{"formula": "formation of [Sn(NH3)3(H2O)2]²⁺ from [Sn(NH3)2(H2O)2]²⁺ and NH3 in water", "xc": "r²SCAN-D4/SMD//B3LYP-D4 with no outer waters", "remark": "the same calculation in ωB97M-V/SMD missed its lab check; the method's mean absolute error on like measurements is 8.8 log units", "log10 of the binding constant at 25 °C": 3.7}